First-principles data

monoclinic HfO2 (space group #14), vacancy–niobium complex (V_Hf–Nb_Hf), in the lowest form on its migration path by PBEsol (remark: a rival form or path lies close; not checked against measurements) => relaxation volume at charge -3, Fermi level at the top of the valence band 7.1 Å^3, relaxation volume in charge state -3 with the Fermi level at the conduction band minimum 2.6 Å^3
CuAu-I ordered InGaAs2 (space group P-4m2), interstitial Zn, an ordered alloy, in the lowest form on its migration path by r²SCAN (remark: a rival form or path lies close; not checked against measurements) => relaxation volume at charge +2, Fermi level at the top of the valence band 20.2 Å^3, relaxation volume in charge state +2 with the Fermi level at the conduction band minimum 51.0 Å^3